formula	space group	method	result
Sr5Ge2Te2	No. 64	r2SCAN+rVV10	electron effective mass 0.74 mₑ
SrLa4Pt4	No. 87	r2SCAN	imaginary dielectric function ε_2 (interband only) at 3 eV 6.0; imaginary dielectric function ε_2 (interband only) at 5 eV 5.1
CuGe13Si17P	No. 6	r2SCAN	electric field gradient V_zz at Cu 14.8 ×10²¹ V/m²; asymmetry parameter of the electric field gradient at Cu 0.61; magnitude of the Cu quadrupole coupling constant 78.6 MHz; Cu NQR frequency ν_NQR (highest line) 41.7 MHz; electric field gradient V_zz at P -6.53 ×10²¹ V/m²; asymmetry parameter of the electric field gradient at P 0.75
Ge3Te2Se	No. 12	r2SCAN+rVV10	calculated energy gap 0.2 eV
YNi2Sn3	No. 139	r2SCAN	average net Bader charge per Y atom 1.72 e; average net Bader charge per Ni atom -0.66 e; average net Bader charge per Sn atom -0.13 e
hexagonal cupric selenide	-	r2SCAN	volume-normalized absorption cross section of a small nanosphere in water (400–700 nm) 17 μm²/μm³; volume-normalized absorption cross section of a small nanosphere in water (700–1350 nm) 18 μm²/μm³
Na2CrHf2S6	C2/m	r2SCAN	first-neighbor distance r(Cr–S) 2.46 Å; first-neighbor distance r(Hf–S) 2.52 Å; first-neighbor distance r(Na–S) 2.85 Å
Ba8CuAg2	No. 12	r2SCAN	number of 5p electrons per barium atom in filled states 6.0; band center ε_5p − E_F of occupied Ba states -14.56 eV; number of 3d electrons per copper atom in filled states 9.9; band center ε_3d − E_F of occupied Cu states -2.56 eV; number of 4d electrons per silver atom in filled states 9.9; band center ε_4d − E_F of occupied Ag states -4.74 eV